Simulation summary

Formula; Symmetry; Case; Theory; Remark; Result
ordered Mg0.75Cd0.125Zn0.125O; P2/m; neutral interstitial hydrogen atom, 32-atom cell; DFT (r2SCAN); -; "net spin magnetization integrated over the cell 0.907 Bohr magnetons; largest on-site spin moment 0.165 Bohr magnetons"
TiSrGeO5; P2_1/c; vanadium atom occupying a germanium lattice site, 1 in 4; DFT-PBEsol; -; "net spin magnetization integrated over the cell 1 Bohr magnetons; largest on-site spin moment 0.417 Bohr magnetons"
NiO (nickel monoxide); R-3m; neutral oxygen monovacancy, 28-atom cell; DFT-PBE; -; "net spin magnetization integrated over the cell 0.000 Bohr magnetons; largest on-site spin moment 1.350 Bohr magnetons"
ordered Sn0.5Ge0.5Si2N4; Pm; neutral silicon monovacancy (site 4 of 4), 28-atom cell; PW91; -; "net spin magnetization integrated over the cell 4 Bohr magnetons; largest on-site spin moment 0.366 Bohr magnetons"
tetragonal MoZnSr2O6; -; neutral oxygen monovacancy (6-fold site), 30-atom cell; DFT (r2SCAN); -; net spin magnetization integrated over the cell 2 Bohr magnetons
Al2NP; P3m1; oxygen atom occupying a nitrogen lattice site, 1 in 9; DFT-PBEsol; doubtful; "net spin magnetization integrated over the cell 0.481 Bohr magnetons; largest on-site spin moment 0.050 Bohr magnetons"
ordered W0.5Mo0.5SeTe; P-6m2; antimony atom occupying a selenium lattice site, 25% Sb; DFT (r2SCAN); doubtful: the moment doesn't fit the electron count, so bands are partly filled on this k-mesh; "net spin magnetization integrated over the cell 0.819 Bohr magnetons; largest on-site spin moment 0.534 Bohr magnetons"
HgCs2O2; I4/mmm; neutral cesium monovacancy, under -2% of biaxial strain in the (001) plane, 25-atom cell; DFT-PBE; -; "net spin magnetization integrated over the cell 1 Bohr magnetons; largest on-site spin moment 0.091 Bohr magnetons"
sulvanite copper niobium selenide; P-43m; molybdenum atom occupying a niobium lattice site, 1 in 4; DFT (r2SCAN); -; "net spin magnetization integrated over the cell 0.999 Bohr magnetons; largest on-site spin moment 0.714 Bohr magnetons"
Au3AgCs4O4; Fmm2; lead atom occupying a gold lattice site (site 1 of 2), 1 in 9; r²SCAN+rVV10; -; "net spin magnetization integrated over the cell 1 Bohr magnetons; largest on-site spin moment 0.048 Bohr magnetons"
kesterite-type copper zinc tin sulfide; -; niobium atom occupying a tin lattice site, 1 in 4; PW91; doubtful: the moment doesn't fit the electron count, so bands are partly filled on this k-mesh; "net spin magnetization integrated over the cell 0.788 Bohr magnetons; largest on-site spin moment 0.603 Bohr magnetons"
LuYCl6; -; tellurium atom occupying a chlorine lattice site in a sheet, 1 in 24; RPBE; -; "net spin magnetization integrated over the cell 1 Bohr magnetons; largest on-site spin moment 0.900 Bohr magnetons"
β-carborundum; -; neutral interstitial fluorine atom, 54-atom cell; DFT-PBE; doubtful: the moment doesn't fit the electron count, so bands are partly filled on this k-mesh; "net spin magnetization integrated over the cell 0.778 Bohr magnetons; largest on-site spin moment 0.024 Bohr magnetons"
Hf2ZrTiO8; P-42m; Ta substituting for Zr, 1 in 4; r²SCAN+D3(BJ)-ATM; -; "net spin magnetization integrated over the cell 1 Bohr magnetons; largest on-site spin moment 0.346 Bohr magnetons"
ordered In0.4Al0.6As; C2; lead atom occupying an aluminum lattice site (site 1 of 2), 1 in 9; DFT-PBEsol; doubtful; "net spin magnetization integrated over the cell 0.334 Bohr magnetons; largest on-site spin moment 0.032 Bohr magnetons"
α-beryllium dibromide; -; neutral bromine monovacancy, 30-atom cell; DFT (r2SCAN); -; "net spin magnetization integrated over the cell 1 Bohr magnetons; largest on-site spin moment 0.167 Bohr magnetons"
GeSiO4; C2; N substituting for O (site 2 of 5), 6.25% N; DFT-PBE; -; "net spin magnetization integrated over the cell 1 Bohr magnetons; largest on-site spin moment 0.278 Bohr magnetons"
Sn3HfO8; C2/m; nitrogen atom occupying an oxygen lattice site (site 3 of 3), 12.5% N; DFT-PBEsol; -; "net spin magnetization integrated over the cell 1 Bohr magnetons; largest on-site spin moment 0.590 Bohr magnetons"
M'-type yttrium orthotantalate; -; neutral tantalum monovacancy, 24-atom cell; DFT-PBE; doubtful; "net spin magnetization integrated over the cell 3.083 Bohr magnetons; largest on-site spin moment 0.890 Bohr magnetons"
Na2WO4; Fd-3m; Nb substituting for W, 1 in 4; DFT (r2SCAN); -; "net spin magnetization integrated over the cell 1 Bohr magnetons; largest on-site spin moment 0.212 Bohr magnetons"
Sn3ZrHf2N8; P1; neutral nitrogen monovacancy (site 5 of 8), 28-atom cell; RPBE; doubtful; "net spin magnetization integrated over the cell 0.495 Bohr magnetons; largest on-site spin moment 0.089 Bohr magnetons"
Mg3AsSb; Pm; tin atom occupying an arsenic lattice site, 1 in 6; DFT (LDA); doubtful; "net spin magnetization integrated over the cell 0.228 Bohr magnetons; largest on-site spin moment 0.081 Bohr magnetons"
ordered Mg0.6Zn0.4O; R-3m; phosphorus atom occupying an oxygen lattice site (next to 3 Mg and 3 Zn), 1 in 20; DFT-PBEsol; doubtful; "net spin magnetization integrated over the cell 0.342 Bohr magnetons; largest on-site spin moment 0.083 Bohr magnetons"
ordered Mg0.5Hg0.5S; R3m; nitrogen atom occupying a sulfur lattice site (next to 1 Hg and 3 Mg), under +1.5% of biaxial strain in the (0001) plane ({111} on the underlying cubic axes), 25% N; DFT (LDA); -; net spin magnetization integrated over the cell 1 Bohr magnetons
ZrTiO4; I-4m2; Bi substituting for Ti, under -1% of biaxial strain in the (001) plane, 1 in 5; LAK; -; "net spin magnetization integrated over the cell 1 Bohr magnetons; largest on-site spin moment 0.175 Bohr magnetons"
VRbCl3; P6_3/mmc; sulfur atom occupying a chlorine lattice site, 16.7% S; DFT-PBE; -; "net spin magnetization integrated over the cell 5 Bohr magnetons; largest on-site spin moment 2.217 Bohr magnetons"
AlFe2BiO6; R3; neutral bismuth monovacancy, 40-atom cell; DFT-PBE; -; "net spin magnetization integrated over the cell 3 Bohr magnetons; largest on-site spin moment 3.492 Bohr magnetons"
VTaO5; P2_1/m; nitrogen atom occupying an oxygen lattice site (next to 1 V), 5% N; PBE+U; -; "net spin magnetization integrated over the cell 1 Bohr magnetons; largest on-site spin moment 0.501 Bohr magnetons"
Cs2NaYF6 (cesium sodium yttrium fluoride); Fm-3m; sulfur atom occupying a fluorine lattice site, 16.7% S; DFT-PBEsol; -; "net spin magnetization integrated over the cell 1 Bohr magnetons; largest on-site spin moment 0.461 Bohr magnetons"
ordered MnS0.5Se0.5; R-3m; neutral selenium monovacancy, 28-atom cell; LAK; -; "net spin magnetization integrated over the cell 0.007 Bohr magnetons; largest on-site spin moment 4.279 Bohr magnetons"
MnS (manganese monosulfide); Cmc2_1; arsenic atom occupying a sulfur lattice site, 1 in 16; r²SCAN+rVV10; -; "net spin magnetization integrated over the cell 1 Bohr magnetons; largest on-site spin moment 4.083 Bohr magnetons"
HfZrSi2O8; I-4m2; neutral Si vacancy (site 2 of 2), 36-atom cell; PBE+rVV10L; -; "net spin magnetization integrated over the cell 3.999 Bohr magnetons; largest on-site spin moment 0.706 Bohr magnetons"